Formula & System & Functional & Remark & Result \\
\hline
CH$_3$CNHCH$_3$(a) → CH$_3$CNHCH$_2$(a) + H(a) on CoSi$_2$(110)-Co/Si & - & rev-vdW-DF2 & - & transition-state C–H bond length for the bond being broken 1.92 Å; ν$_{imag}$ of the transition state (magnitude, slab frozen) 98 1/cm; net adsorbate charge at the transition state from Bader analysis -1.09 e; ZPE correction to the forward barrier -0.18 eV \\
dissociation of adsorbed CH$_3$CH$_2$I into adsorbed CH$_3$CHI and H on Pt(111) & - & rev-vdW-DF2 & - & transition-state C–H bond length for the bond being broken 1.45 Å; ν$_{imag}$ of the transition state (magnitude, slab frozen) 924 1/cm; net adsorbate charge at the transition state from Bader analysis 0.36 e; ZPE correction to the forward barrier -0.15 eV \\
reaction acac* → CH3C(O)CHC(CH2)O* + H* on Al/Cu-terminated θ-CuAl2(101) & acac: acetylacetonate & rev-vdW-DF2 & - & transition-state C–H bond length for the bond being broken 1.70 Å; ν$_{imag}$ of the transition state (magnitude, slab frozen) 911 1/cm; net adsorbate charge at the transition state from Bader analysis -1.77 e; ZPE correction to the forward barrier -0.19 eV \\
the reaction Rh(CH2CHCH2)(CO)2* → Rh(CH2CHCH)(CO)2* + H* on Rh(211) precovered with 7.5 O per nm² & 1.07 nm² cell & rev-vdW-DF2 & the layer rearranges into a higher form than its reference, and a lower one may exist & transition-state C–H bond length for the bond being broken 1.72 Å; ν$_{imag}$ of the transition state (magnitude, slab frozen) 626 1/cm; net adsorbate charge at the transition state from Bader analysis -0.05 e; ZPE correction to the forward barrier -0.13 eV \\
reaction Ir(hfac)(CO)2* + O* → Ir(CF3C(O)CC(CF3)O)(CO)2* + OH* on Ir(111) precovered with 5.0 O per nm² & 1.61 nm² cell, hfac: hexafluoroacetylacetonate & rev-vdW-DF2 & - & transition-state C–H bond length for the bond being broken 1.50 Å; H-O bond length in the transition state (forming bond) 1.17 Å; ν$_{imag}$ of the transition state (magnitude, slab frozen) 1205 1/cm; net adsorbate charge at the transition state from Bader analysis -1.07 e; ZPE correction to the forward barrier -0.22 eV \\
reaction Ru(dmbd)(CO)3* → Ru(CH3C(CH2)C(CH2)CH2)(CO)3* + H* on Ru(10-15) precovered with 11.8 H per nm² & 1.69 nm² cell, dmbd: 2,3-dimethylbutadiene & rev-vdW-DF2 & - & transition-state C–H bond length for the bond being broken 1.56 Å; ν$_{imag}$ of the transition state (magnitude, slab frozen) 963 1/cm; net adsorbate charge at the transition state from Bader analysis -1.27 e; ZPE correction to the forward barrier -0.17 eV \\
reaction Mo(C6H6)2* + O* → Mo(cyclo[CCHCHCHCHCH])(C6H6)* + OH* on Mo(321) precovered with 10.8 O per nm² & simulation cell of 1.67 nm² in the surface plane & rev-vdW-DF2 & the barrier may be too high, as the path starts above the reactants' lowest state & transition-state C–H bond length for the bond being broken 1.44 Å; H-O bond length in the transition state (forming bond) 1.18 Å; ν$_{imag}$ of the transition state (magnitude, slab frozen) 1027 1/cm; net adsorbate charge at the transition state from Bader analysis -0.38 e; ZPE correction to the forward barrier -0.16 eV \\
loss of one H atom from adsorbed CH$_2$C(CH)CH$_2$ to the surface, forming CH$_2$C(C)CH$_2$* and H*, on Al-terminated NiAl(100) & - & rev-vdW-DF2 & an H atom lies under the surface at this top, so a lower path may exist; a much lower path may exist & transition-state C–H bond length for the bond being broken 1.77 Å; ν$_{imag}$ of the transition state (magnitude, slab frozen) 101 1/cm; net adsorbate charge at the transition state from Bader analysis -2.89 e; ZPE correction to the forward barrier -0.13 eV \\
bond cleavage in adsorbed CH$_3$CCH yielding CH$_2$CCH* + H* on the Mo/Si termination of tetragonal MoSi$_2$(110) & - & rev-vdW-DF2 & - & transition-state C–H bond length for the bond being broken 1.67 Å; ν$_{imag}$ of the transition state (magnitude, slab frozen) 720 1/cm; net adsorbate charge at the transition state from Bader analysis -1.90 e; ZPE correction to the forward barrier -0.17 eV \\
the reaction CH3CH2CH2* → CH3CHCH2* + H* on Si/Ti-terminated Ti5Si3(0001) & - & rev-vdW-DF2 & the program warned about an electronic state & transition-state C–H bond length for the bond being broken 1.77 Å; ν$_{imag}$ of the transition state (magnitude, slab frozen) 368 1/cm; net adsorbate charge at the transition state from Bader analysis -1.17 e; ZPE correction to the forward barrier -0.18 eV \\
reaction Ni(CH2CHCH2)(Cp)* → Ni(CH2CHCH)(Cp)* + H* on Ni/Si-terminated NiSi(111) precovered with 2.6 H per nm² & simulation cell of 1.16 nm² in the surface plane & rev-vdW-DF2 & the surface itself rearranges; the layer rearranges into a higher form than its reference, and a lower one may exist & transition-state C–H bond length for the bond being broken 1.64 Å; ν$_{imag}$ of the transition state (magnitude, slab frozen) 843 1/cm; net adsorbate charge at the transition state from Bader analysis -0.90 e; ZPE correction to the forward barrier -0.16 eV \\